Computed values

Calculations on ordered WS0.5SeTe0.5 [P3m1] (P3m1-type order, 17% pairs of dissimilar atoms) with DFT (LDA) (remark: doubtful: it includes the strain energy of another functional's geometry) yield a total energy with respect to the P3m1 configuration with 22% unlike-atom pairs of -2.116 meV atom⁻¹.

Calculations on BaAg2O2 [I4_1/amd] (lattice fixed to that of SrAg2O2) with DFT-PBEsol (remark: without LO-TO splitting) yield a highest-frequency Γ mode without LO–TO splitting of 590 cm^-1.